HfO2:Ti with a 3-fold VO beside the dopant (Δμ(O) = −3 eV) by r2SCAN (Freysoldt) (remark: Fermi level 2 eV below the conduction edge) => formation energy 2.66 eV